Computed values

formula  space group  method  volume per atom [Å³ per atom]
MoGeSi  I4mm  DFT-LDA  13.8
NiAuAg2In2  P3m1  GGA-PBEsol  17.0